Calculated properties

| Crystal | System | Functional | Remark | ⁶³Cu anisotropic hyperfine constant b (A∥ = a + 2b) [MHz] |
|---|---|---|---|---|
| rutile GeO2 | copper substitutional on germanium, charge -2, spin 1/2, about C2h symmetry, nucleus: Cu with 6 O at 1.95 to 2.05 Å, part of the defect and with the most spin | HSE06 | transition-metal guests' couplings missed their lab check; the orbital term is left out, and may be large | 277 |
| monoclinic HfO2 | copper interstitial defect neighboring a silicon substitutional on hafnium, charge +2, spin 1/2, about C1 symmetry, nucleus: Cu with 5 O at 1.91 to 2.24 Å, 1 Si at 2.52 Å and 1 Hf at 2.74 Å, part of the defect and with the most spin | PBEsol on HSE06 geometries | transition-metal guests' couplings missed their lab check; the orbital term is left out, and may be large | -209 |